First-principles data

Within DFT-HSE06, δ′-strontium metasilicate is found to have a theoretical minimum direct band gap of 6.61 eV. Within r2SCAN+U, MgFeTi(PO4)3 [R3c] is found to have a theoretical minimum direct band gap of 2.97 eV. double perovskite barium indium tantalate was studied in DFT-HSE06, where its theoretical minimum direct band gap equals 5.97 eV, its mass per unit volume equals 7.77 g/cm³ and its energy relative to competing phases equals -65 meV atom⁻¹. OsSbTe [P2_1/c] was studied in DFT-HSE06, where its theoretical minimum direct band gap equals 1.78 eV and its theoretical electronic band gap E_g with SOC included equals 1.37 eV. Within r2SCAN+rVV10, MnSb2Se4 [R-3m] is found to have a theoretical minimum direct band gap of 0.61 eV. double perovskite Ba2CaTeO6 was studied in DFT-HSE06, where its theoretical minimum direct band gap equals 5.28 eV. Ba2Cu2ZrSe5 [C2/m] was studied in DFT-HSE06, where its theoretical minimum direct band gap equals 0.91 eV and its theoretical electronic band gap E_g with SOC included equals 0.61 eV. Within HSE06+D3, Ag2CdGeTe4 [I-4] is found to have a theoretical minimum direct band gap of 0.96 eV, a theoretical electronic band gap E_g with SOC included of 0.72 eV, a mass per unit volume of 6.17 g/cm³ and an energy relative to competing phases of 27 meV atom⁻¹.